{"compound": "ScZnGa", "space_group": "No. 189", "method": "PET-OMat-S (machine-learned potential)", "formation enthalpy [eV per atom]": -0.43}
{"compound": "PbSnCdSe3", "space_group": "No. 107", "method": "r2SCAN+SOC", "remark": "doubtful: it includes the strain energy of another functional's geometry", "formation enthalpy [eV per atom]": -0.53}
{"compound": "GaSe", "space_group": "I4/mmm", "method": "DFT (PBEsol)", "formation enthalpy [eV per atom]": -0.40, "experiment": "GaSe (phase not stated): formation enthalpy = -38 kcal/mol (298 K)"}
{"compound": "Pb3TaSn2O9", "space_group": "P-3m1", "method": "MACE-MPA-0 (machine-learned potential)", "formation enthalpy [eV per atom]": -1.78}
{"compound": "Hf3C2N", "space_group": "No. 164", "method": "DFT (r2SCAN)", "formation enthalpy [eV per atom]": -1.46}
{"compound": "PbCd3Se3Te", "space_group": "No. 25", "method": "AM05", "remark": "doubtful: it includes the strain energy of another functional's geometry", "formation enthalpy [eV per atom]": -0.46}
{"compound": "SrCrF6", "space_group": "No. 166", "method": "BLYP", "remark": "doubtful: it includes the strain energy of another functional's geometry", "formation enthalpy [eV per atom]": -3.21}
{"compound": "orthorhombic URe2", "method": "PET-OMat-S (machine-learned potential)", "formation enthalpy [eV per atom]": -0.02}
{"compound": "MgLa3Mn", "space_group": "No. 221", "method": "DFT (r2SCAN)", "formation enthalpy [eV per atom]": 0.19}
{"compound": "CrAu5", "space_group": "No. 6", "method": "hybrid DFT (HSE06)", "formation enthalpy [eV per atom]": -0.06}
{"compound": "TiV3In2Si2", "space_group": "No. 156", "method": "r2SCAN+D3(BJ)", "formation enthalpy [eV per atom]": -0.01}
{"compound": "HfSn2TiS8", "space_group": "No. 12", "method": "LAK", "remark": "doubtful: it includes the strain energy of another functional's geometry", "formation enthalpy [eV per atom]": -1.04}
{"compound": "LaNi4Ga2Al", "space_group": "No. 166", "method": "DFT (PBEsol)", "formation enthalpy [eV per atom]": -0.50}
{"compound": "UCo4Al", "space_group": "No. 216", "method": "rVV10", "formation enthalpy [eV per atom]": -0.26}
{"compound": "NiPdSi2", "space_group": "No. 26", "method": "DFT (PBEsol)", "formation enthalpy [eV per atom]": -0.60}
{"compound": "Bi3AsS3", "space_group": "No. 11", "method": "PET-MAD-S 1.6 (machine-learned potential)", "formation enthalpy [eV per atom]": -0.28}
{"compound": "CdZnSSe", "space_group": "No. 10", "method": "PET-OMat-S (machine-learned potential)", "formation enthalpy [eV per atom]": -0.42}
{"compound": "MgSnF6", "space_group": "No. 163", "method": "SevenNet-0 (machine-learned potential)", "formation enthalpy [eV per atom]": -2.86}
{"compound": "ZnHg4S4Se", "space_group": "No. 1", "method": "PET-OMat-S (machine-learned potential)", "formation enthalpy [eV per atom]": -0.26}
{"compound": "VRh", "space_group": "Pmma", "method": "DFT (r2SCAN)", "formation enthalpy [eV per atom]": -0.40}
{"compound": "Pd2PtCd2O8", "space_group": "No. 12", "method": "SevenNet-l3i5 (machine-learned potential)", "formation enthalpy [eV per atom]": -0.63}
{"compound": "Zr3ReAl3Si2", "space_group": "No. 189", "method": "hybrid DFT (HSE06)", "formation enthalpy [eV per atom]": -0.67}
{"compound": "Ti5Ge3O", "space_group": "P63/mcm", "method": "DFT (PBEsol)", "formation enthalpy [eV per atom]": -1.26}
{"compound": "CaPtSe3", "space_group": "P63/mmc", "method": "vdW-DF-C09", "remark": "doubtful: it includes the strain energy of another functional's geometry", "formation enthalpy [eV per atom]": -0.69}